DFT results

Zn$_{3}$CdSe$_{4}$ (space group P$\bar{4}$3m, #215)
functional: PBEsol
volume: 24 Å³/atom

ScB$_{7}$N$_{8}$ (space group Amm2, #38)
functional: PBE+D3(BJ)
volume: 10 Å³/atom